Cr2IBr5, two-dimensional structure
functional: GGA-PBE
remark: doubtful
ionization energy: 6.08 eV

SnGeS2, two-dimensional structure
functional: GGA-PBE
ionization energy: 4.80 eV

MoWS4, two-dimensional structure
functional: revTPSS
ionization energy: 5.83 eV

GaSe, two-dimensional structure, on the lattice of GaTe
functional: GGA-PBE
ionization energy: 5.69 eV

Sb2Se2Te, sheet, +1.5% biaxial strain in its plane
functional: SCAN
remark: doubtful
ionization energy: 5.28 eV

Sn2TiS3Se3, two-dimensional structure, +0.5% uniaxial strain along a shortest lattice vector
functional: SCAN
remark: doubtful
ionization energy: 6.41 eV

SnHgSe2, sheet
functional: SCAN
remark: doubtful
ionization energy: 5.83 eV

ZnMgAsCl, two-dimensional structure, -0.5% biaxial strain in its plane
functional: HSE
remark: doubtful
ionization energy: 5.08 eV

BiSb3Se2Te4, two-dimensional structure, -0.5% biaxial strain in its plane
functional: PBE+D3(BJ)
ionization energy: 5.00 eV

W2Mo2S5Se3, sheet, +3.6% uniaxial strain in its plane, at right angles to a shortest lattice vector
functional: LDA
remark: doubtful
ionization energy: 5.51 eV

WSTe, sheet
functional: HSE
remark: doubtful
ionization energy: 4.69 eV

PtSnS4, two-dimensional structure, +3% uniaxial strain along a shortest lattice vector
functional: GGA-PBEsol
ionization energy: 6.21 eV

Ga2TeSe, two-dimensional structure, -1% uniaxial strain in its plane, at right angles to a shortest lattice vector
functional: LDA
remark: doubtful
ionization energy: 5.61 eV

MoS2, two-dimensional structure
functional: HSE
ionization energy: 6.34 eV

SnO, two-dimensional structure, -0.5% biaxial strain in its plane
functional: LDA
ionization energy: 5.64 eV

GeSe, two-dimensional structure, +1% uniaxial strain in its plane, at right angles to a shortest lattice vector
functional: LDA
ionization energy: 4.46 eV

AlPN2, two-dimensional structure
functional: GGA-PBE
ionization energy: 5.98 eV

MoWS2Te2, two-dimensional structure
functional: HSE06@PBE
ionization energy: 5.17 eV

Sb2Te3, two-dimensional structure, +3% biaxial strain in its plane
functional: HSE03
ionization energy: 5.31 eV

WS2, two-dimensional structure
functional: GGA-PBEsol
ionization energy: 5.74 eV

PbSeO3, two-dimensional structure, +3% biaxial strain in its plane
functional: GGA-PBE
ionization energy: 5.58 eV

In3SbSe6, two-dimensional structure, on the lattice of Bi3SbSe6
functional: GGA-PBE
ionization energy: 5.88 eV

Sn2HfSe6, two-dimensional structure
functional: PW91
ionization energy: 5.85 eV

GaInSe2, two-dimensional structure
functional: r²SCAN
remark: doubtful
ionization energy: 6.35 eV

BN, two-dimensional structure
functional: GGA-PBE
ionization energy: 5.82 eV

Sn3ZrS8, two-dimensional structure, +2.4% biaxial strain in its plane
functional: LDA
ionization energy: 6.93 eV

AuBr, two-dimensional structure
functional: r²SCAN
ionization energy: 5.64 eV

Sn2PtS4Se2, sheet, +0.8% biaxial strain in its plane
functional: HSE06@PBE
ionization energy: 6.84 eV

InS, two-dimensional structure, -1.5% biaxial strain in its plane
functional: PBE0@PBE
ionization energy: 7.39 eV

W2SeTe3, sheet
functional: MS2
remark: doubtful
ionization energy: 5.04 eV

SnGeS4, two-dimensional structure, +2% uniaxial strain in its plane, at right angles to a shortest lattice vector, other dimensions held
functional: MS2
ionization energy: 6.84 eV

In2TeSe, two-dimensional structure
functional: HSE06@PBE
remark: doubtful
ionization energy: 5.66 eV